Computed values

Calculations on ordered Sn₀.₂Ge₀.₁Si₀.₇ (Imm2, orthorhombic) ([001]–[100] shear strain: +1.5%) with DFT-LDA yield a strain energy of 0.927 meV atom⁻¹ and a stress in shear of 0.911 GPa. With GGA-PBE, we obtain for ordered In₀.₄Ga₀.₂Al₀.₄Sb (R3m, rhombohedral) (ε_[1-100] = +0.5%, uniaxial) a strain energy of 0.127 meV atom⁻¹ and a σ_uniaxial (tensile > 0) of 0.283 GPa. Calculations on O₆Pb₂SnTi (Fm-3m, cubic) (ε_[001] = +2%, uniaxial) with GGA-PBE yield a strain energy of 3.003 meV atom⁻¹ and a σ_uniaxial (tensile > 0) of 3.618 GPa. With GGA-PBE, we obtain for InPS₄ (I-4, tetragonal) (ε_[001] = +3%, uniaxial) a strain energy of 1.167 meV atom⁻¹ and a σ_uniaxial (tensile > 0) of 0.480 GPa. With PBE+D3(BJ), we obtain for F₂HLi (R-3m, rhombohedral) (-2% isotropic strain within the (0001) plane) a strain energy of 1.975 meV atom⁻¹ and a ⟨σ∥⟩ (tension positive) of -1.908 GPa. Calculations on Ag4ClI3 (P3m1) (+1.5% shear strain between [1-100] and [0001]) with PET-MAD-S 1.6+D3(BJ) (machine-learned potential) yield a strain energy of 0.064 meV atom⁻¹ and a stress in shear of 0.062 GPa. Calculations on ordered Ta₁.₅Nb₀.₅Se₈I (F222, orthorhombic) (ε_[001] = -2%, uniaxial) with PET-OMat-S+D3(BJ) (machine-learned potential) yield a strain energy of 2.148 meV atom⁻¹ and a σ_uniaxial (tensile > 0) of -1.380 GPa. Calculations on CCr₂NNb₂ (P4mm, tetragonal) (ε_[100] = +1.5%, uniaxial) with PET-OMAD-S (machine-learned potential) yield a strain energy of 2.089 meV atom⁻¹ and a σ_uniaxial (tensile > 0) of 3.918 GPa. With SevenNet-l3i5 (machine-learned potential), we obtain for Fe₇Pd₆Pt (P4/mmm, tetragonal) (-0.75% isotropic strain within the (001) plane) a strain energy of 0.702 meV atom⁻¹ and a ⟨σ∥⟩ (tension positive) of -1.074 GPa. With PET-MAD-S 1.6+D3(BJ) (machine-learned potential), we obtain for ordered GaTe₀.₅Se₀.₂₅S₀.₂₅ (P3m1, trigonal) (+1.2% isotropic strain within the (0001) plane) a strain energy of 2.259 meV atom⁻¹ and a ⟨σ∥⟩ (tension positive) of 1.152 GPa. Calculations on Al4As3Sb (Cm) (+0.5% biaxial strain in the (010) plane) with SevenNet-l3i5+D3(BJ) (machine-learned potential) yield a strain energy of 0.444 meV atom⁻¹ and a ⟨σ∥⟩ (tension positive) of 0.582 GPa. With GGA-PBEsol, we obtain for O₈Si₃Zr (P-4m2, tetragonal) (-1.5% isotropic strain within the (001) plane) a strain energy of 2.883 meV atom⁻¹ and a ⟨σ∥⟩ (tension positive) of -1.474 GPa. With PET-OMAD-S (machine-learned potential), we obtain for a nanosheet of MoS₄Ta (-1.6% in-plane biaxial strain) a strain energy of 6.830 meV atom⁻¹ and an avg. in-plane σ2D (tension > 0) of -2.316 N/m. With MACE-MPA-0 (machine-learned potential), we obtain for LuO₆Y₃ (R3, rhombohedral) ((0001) in-plane biaxial strain of +3.6%, no out-of-plane cell relaxation) a strain energy of 41.51 meV atom⁻¹ and a ⟨σ∥⟩ (tension positive) of 11.81 GPa. Calculations on PtSiV₆ (Pm-3, cubic) (-2.25% isotropic strain within the (001) plane) with PET-OMat-S (machine-learned potential) yield a strain energy of 17.97 meV atom⁻¹ and a ⟨σ∥⟩ (tension positive) of -9.781 GPa. With MACE-MPA-0 (machine-learned potential), we obtain for LaLuO3 (P3m1) (+2.4% biaxial strain in the (0001) plane, other dimensions held) a strain energy of 15.77 meV atom⁻¹ and a ⟨σ∥⟩ (tension positive) of 6.779 GPa. Calculations on CoHfW (Fmmm, orthorhombic) (-1.5% isotropic strain within the (100) plane) with CHGNet 0.3.0 (machine-learned potential) yield a strain energy of 4.794 meV atom⁻¹ and a ⟨σ∥⟩ (tension positive) of -2.953 GPa. Calculations on GeMgO₃ (R32, rhombohedral) (+0.8% isotropic strain within the (11-20) plane) with rigid-ion Morse (force field) yield a strain energy of 1.443 meV atom⁻¹ and a ⟨σ∥⟩ (tension positive) of 2.914 GPa. With PBE+D3(BJ), we obtain for SSeSn (P3m1, trigonal) (uniaxially strained by +2.4% along [1-100], zero transverse strain) a strain energy of 4.545 meV atom⁻¹ and a σ_uniaxial (tensile > 0) of 2.521 GPa. Calculations on Al₂CeO₆Pb (R32, rhombohedral) ((0001) in-plane biaxial strain of -3.6%, no out-of-plane cell relaxation) with SevenNet-l3i5 (machine-learned potential) yield a strain energy of 42.34 meV atom⁻¹ and a ⟨σ∥⟩ (tension positive) of -18.16 GPa. Calculations on zinc blende HgTe (ε_[110] = +0.8%, uniaxial) with GGA-PBE yield a strain energy of 0.240 meV atom⁻¹ and a σ_uniaxial (tensile > 0) of 0.276 GPa. With GGA-PBE, we obtain for ordered Si₀.₅Ge₀.₅C₇ (Imm2, orthorhombic) (+1.5% isotropic strain within the (001) plane) a strain energy of 6.965 meV atom⁻¹ and a ⟨σ∥⟩ (tension positive) of 10.78 GPa. With GGA-PBEsol, we obtain for O₆PbSrTi₂ (P4/mmm, tetragonal) ((001) in-plane biaxial strain of +2.25%, no out-of-plane cell relaxation) a strain energy of 15.64 meV atom⁻¹ and a ⟨σ∥⟩ (tension positive) of 8.809 GPa. Calculations on ordered Hf₀.₅Ti₀.₅S₂ (P-3m1, trigonal) (-1% isotropic strain within the (0001) plane) with optB88-vdW yield a strain energy of 2.301 meV atom⁻¹ and a ⟨σ∥⟩ (tension positive) of -1.794 GPa.